Calculated properties

Task: estimate the SCAN result for NiZrGe in Pnma (constrained to the TiNiGe lattice).
Answer: DOS within ~0.4 eV of E_F 0.383 states/eV per atom

Task: estimate the AM05 result for AuCuLa10 in I4/mmm.
Answer: DOS within ~0.4 eV of E_F 1.340 states/eV per atom and enthalpy of mixing ΔH_mix from the P4/mmm end members La5Au and La5Cu 3.387 meV/atom

Task: estimate the DFT (LDA) result for CuCoWTi in Pmmm.
Answer: DOS within ~0.4 eV of E_F 0.863 states/eV per atom

Q: What does rVV10 give for platinum(IV) selenide (PtSe2) in C2/m?
A: The DOS within ~0.4 eV of E_F is 0.254 states/eV per atom and the highest Gamma-point phonon wavenumber of the calculated cell is 213.8 cm-1.

Task: estimate the HSEsol result for AgNiIr10 in I4/mmm.
Answer: DOS within ~0.4 eV of E_F 0.679 states/eV per atom and enthalpy of mixing ΔH_mix from the P4/mmm end members Ir5Ni and Ir5Ag 43.17 meV/atom

Q: What does vdW-DF3-opt1 give for In6Au2AgNi3 in R-3 ((0001) biaxial strain, ε_∥ = +4.5%, ε_⊥ = 0)?
A: The DOS within ~0.4 eV of E_F is 0.495 states/eV per atom.

Q: What does SOGGA give for AlSn3Ca2 in P1?
A: The DOS within ~0.4 eV of E_F is 0.478 states/eV per atom.

Task: estimate the optB88-vdW result for Cu9AuAl2 in P-3m1.
Answer: DOS within ~0.4 eV of E_F 0.296 states/eV per atom

Task: estimate the vdW-DF3-opt1 result for Co3NiSi2 in P-4m2.
Answer: DOS within ~0.4 eV of E_F 1.077 states/eV per atom

Task: estimate the DFT (LDA) result for ZrPd4Pt4 in Cm.
Answer: DOS within ~0.4 eV of E_F 0.894 states/eV per atom

Q: What does WC give for Pd6WTa in Cmmm?
A: The DOS within ~0.4 eV of E_F is 0.513 states/eV per atom.

Task: estimate the vdW-DF result for AuLiPd6Pt4 in I4/mmm.
Answer: DOS within ~0.4 eV of E_F 1.277 states/eV per atom